{"formula": "Si (silicon)", "case": "substitutional Ni (Ni_Si), charge -2, spin 1, about C3v symmetry, nucleus: Si with 1 Ni at 2.26 Å and 3 Si at 2.33 to 2.34 Å, 2.26 Å from the atom with the most spin", "xc": "r2SCAN on HSE06 geometries", "Voronoi atomic spin population ρ [electrons]": 0.017}
{"formula": "the gas-phase dissociation W(OMe)2⁺ → W(OMe) + OCH3⁺ (rearranged)", "xc": "ωB97M-V//ωB97X-D3(BJ)", "remark": "not checked against measurements; a ground state's spin is unsure", "dissociation energy D_0 [eV]": 5.58}
{"formula": "Cu", "sg": "Fm-3m", "case": "Ge on Cu's site at the intrinsic stacking fault on (111)", "xc": "RPBE on r2SCAN geometries", "remark": "not checked against measurements", "ΔE_seg (site adjacent to the fault plane, nearest position, negative = segregation favored) [eV]": -0.076}
{"formula": "amorphous SiO2 with 4.1 OH per 100 Å² of surface", "case": "inhibitor layer of benzaldehyde (bound by benzaldehyde + H* → C7H7O*), cell footprint 1.45 nm²", "xc": "rev-vdW-DF2//r2SCAN+rVV10", "remark": "r2SCAN+rVV10 missed its lab check on layers' densities and losses; one patch of a glass that a learned potential made; the slab has a lower form; this layer may not form", "ΔE_rxn per added molecule, 0 → 0.7 nm⁻² [eV]": -0.82, "ΔE_rxn per added molecule, 0.7 → 1.4 nm⁻² [eV]": -0.38, "ΔE_rxn per added molecule, 1.4 → 2.1 nm⁻² [eV]": -0.38, "ΔE_rxn per added molecule, 2.1 → 2.8 nm⁻² [eV]": -0.46, "ΔE_rxn per added molecule, 2.8 → 3.4 nm⁻² [eV]": -0.42, "ΔE_rxn per added molecule, 3.4 → 4.1 nm⁻² [eV]": 0.72}
{"formula": "gaseous AlFCl", "case": "name: chlorofluoroaluminium", "xc": "binary-encounter-Bethe (BEB) theory on Hartree-Fock orbitals with an ωB97M-V threshold", "remark": "not checked against measurements", "electron-impact TICS at 70 eV [Å²]": 6.65, "electron-impact TICS at 100 eV [Å²]": 6.46, "electron-impact TICS at 200 eV [Å²]": 5.14, "electron-impact TICS at 500 eV [Å²]": 3.04, "electron-impact TICS at 1000 eV [Å²]": 1.85}
{"formula": "amorphous InGaZnO4 (cooled at 3 K/ps)", "case": "Zn atom (neighbours O at 1.97, 2.05, 2.14 and 2.32 Å; H at 1.65 Å; nearest metal Zn at 2.70 Å; 1.65 Å from the defect) at interstitial H (charge -1; as H on metal; nearest metals Zn at 1.6 Å, Zn at 1.8 Å, Ga at 3.0 Å, Zn at 3.4 Å and Zn at 3.4 Å)", "xc": "r2SCAN", "remark": "not checked against measurements; a learned potential made the glass; usually not the lowest form at this charge; includes a lasting rearrangement of the glass; without the cell's charged background, about 0.2 eV higher per unit of positive charge; with the core hole its sign may differ", "initial-state Zn 1s binding energy relative to the average for zinc in the defect-free film [eV]": 0.40, "change in the atom's initial-state Zn 1s binding energy on introducing the defect [eV]": 0.31}
{"formula": "Ni2Al3", "sg": "P-3m1, no. 164", "case": "jump of one host Ni atom into a neighboring Ni vacancy, d = 4.15 Å, Δ(x, y, z) = (0.33, 0.67, 0.71) in fractional coordinates", "xc": "RPBE", "remark": "not checked against measurements; the jump passes through an intermediate minimum", "saddle-point energy relative to the initial state [eV]": 2.24}
{"formula": "CH3C(CH3)O adsorbed on the silicon-terminated (021) face of the C49 polymorph of TiSi2 (a axis shortest, b axis longest)", "xc": "optB88-vdW//rev-vdW-DF2", "remark": "the same calculation in rev-vdW-DF2 missed its lab check on binding energies; the surface itself rearranges", "harmonic ΔG_ads at 200 °C, 10 Pa [eV]": -0.12, "harmonic ΔG_ads at 300 °C, 10 Pa [eV]": 0.17, "harmonic ΔG_ads at 400 °C, 10 Pa [eV]": 0.46}